Formula, Space group, Case, Method, Remark, Result
α-aluminium oxide, "R3̄c, rhombohedral", "arsenic-for-oxygen substitution, spin magnetic moments of 1 and 0 μB in charge states 0 and -1, respectively", HSE06 hybrid DFT, -, (0/−) defect level above the top of the valence band 4.64 eV; (0/−) defect level below the bottom of the conduction band 3.48 eV
"interstitial O in loosely packed, low-density amorphous InGaZnO₄ (4.75 g/cm³)", -, "at a site where it rests at charge 0 as a peroxide ion, with O bonded to Ga at 1.90 Å, In at 2.28 Å, and O bonded to Zn at 2.15 Å, In at 2.25 Å, In at 2.26 Å", HSE06 hybrid DFT, "a learned potential made the glass; not checked against measurements, and a related check on crystals missed; one site in one model; includes a lasting rearrangement of the glass", (0/2−) defect level above the top of the valence band 1.28 eV
hafnon (hafnium(IV) silicate), -, "copper-for-hafnium substitution, spin magnetic moments of 3 and 2 μB in charge states 0 and -1, respectively", DD-r2SCAN, the same atoms are lower as another defect; the spin is unsure, (0/−) defect level above the top of the valence band 1.67 eV; (0/−) defect level below the bottom of the conduction band 6.91 eV
β-trisilicon tetranitride, -, "titanium-for-silicon substitution complexed with a boron-for-silicon substitution, most stable configuration of each charge state", HSE06 hybrid DFT, the pair may not be bound; not checked against measurements, (−/2−) defect level above the top of the valence band 4.08 eV; pressure coefficient of the (-1/-2) charge transition level with respect to the valence band edge 20 meV/GPa; pressure coefficient of E_C − ε(-1/-2) -6 meV/GPa
Y on Mo's site beside an adatom of H in free-standing monolayer 2H-MoS2, -, -, HSE06 hybrid DFT, the same atoms are lower as another defect; a charge is only barely stable; such values missed their lab check, (+/0) defect level above the top of the valence band 0.13 eV; (+/0) defect level below the bottom of the conduction band 2.09 eV; position of the +1/0 defect transition level relative to E_vac -6.25 eV
cubic BAs, F-43m, Sc on B's site, HSE06 hybrid DFT, less sure for a partly filled d or f shell, (+/0) defect level above the top of the valence band 0.18 eV; (+/0) defect level below the bottom of the conduction band 1.65 eV
silicon carbodiimide nitride, "Aea2, orthorhombic", tantalum in an interstitial position, r2SCAN with HSE06 band edges + a polaron self-interaction correction, "a lower state may be missing; spin-orbit coupling matters here, and is left out; less sure for a partly filled d or f shell; the host's gap may be too narrow", (0/−) defect level above the top of the valence band 3.02 eV; (0/−) defect level below the bottom of the conduction band 2.76 eV
4H-carborundum, "P6₃mc, hexagonal", "hydrogen in an interstitial position complexed with a vacant carbon site, at a hexagonal (h) C lattice site, total spin moment 1 μB in the +2 charge state and 0 μB in the +1 charge state, a metastable rather than ground state in the +1 charge state", HSE06 hybrid DFT, one charge is never the lowest (negative U), (2+/+) defect level above the top of the valence band 0.83 eV; (2+/+) defect level below the bottom of the conduction band 2.31 eV